Cr7Mo6 (No. 166), (10-11) surface plane, 12.3 Å film by HSE06 => density of states within about 0.2 eV of the Fermi level 0.660 states/eV per atom
La2ScPt4Ga3 (P-4m2), neutral Sc-on-Pt antisite (site 2 of 3), 30-atom cell by r2SCAN => density of states within about 0.4 eV of the Fermi level 0.637 states/eV per atom
SrLaRu2Ge2 (P4mm), Ga substituting for Ge (site 1 of 2), 1 in 8 by AM05 (remark: doubtful: it includes the strain energy of another functional's geometry) => substitution energy 0.55 eV
Ni9VMg2 (No. 123), Ta substituting for vanadium (Ta_{V}), 1 in 4 by PBEsol => substitution energy -0.46 eV
Zr3S2Te3Se (No. 1) by r²SCAN+D3(BJ) => mean distance from Te to its 3 nearest neighbours 2.911 Å
RaB2PbO6 (No. 148), neutral interstitial O (O_{i}), 40-atom cell by r2SCAN => net spin moment of the cell 2 μB, largest spin moment on one atom 0.783 μB
wurtzite-stannite CZSiS, Zr substituting for Zn (ZrZn), 1 in 4 by HSE06 => lattice constant a 7.488 Å, lattice constant b 6.488 Å, lattice constant c 6.135 Å, mean distance from the doped site to its 4 nearest neighbours 2.503 Å, change in volume per atom 1.660 %
ordered Sc2S0.5Te2.5 (No. 12), (100) surface plane, 8.4 Å film by PET-OMAD-S (machine-learned potential) => surface energy 0.27 J/m²
cerium disulfide (No. 129) by r2SCAN => lattice constant a 4.136 Å, lattice constant c 7.473 Å, density 5.305 g/cm³, mean distance to the nearest neighbour 2.818 Å, shortest distance between two atoms 2.810 Å [measured: a = 4.09 Å (tetragonal (pseudocubic)); CeS2 (cubic): density 4.9 g/cm³]
RuTiZr2N4 (No. 11), neutral N vacancy (VN) (next to 3 Ti and 3 Zr), 32-atom cell by HSEsol => density of states within about 0.4 eV of the Fermi level 0.214 states/eV per atom
ordered Hf0.2Ti0.8C (No. 87), neutral Hf vacancy (VHf), 40-atom cell, from the pure elements by PET-MAD-S 1.6 (machine-learned potential) => formation energy 9.12 eV
lanthanum iron oxide (No. 74) by r2SCAN => lattice constant a 5.537 Å, lattice constant b 7.872 Å, lattice constant c 5.608 Å